TASK on r2SCAN geometries run on InSb (F-43m) with O on 1.56% of the Sb sites (2.3×10²⁰ cm⁻³), periodic array of neutral dopants, at the undoped r2SCAN+rVV10 lattice, no spin-orbit coupling (remark: not checked against measurements; the conduction band edge is ill-defined) finished: E(lowest split CBM level, doped) − E_CBM(undoped) = -0.676 eV, CB-edge spectral weight in the lowest split level = 39 %, doping-induced energy shift of the second level from the bottom of the split CB edge manifold = 0.317 eV, fraction of conduction-band-edge spectral weight in the second lowest of the split levels = 56 %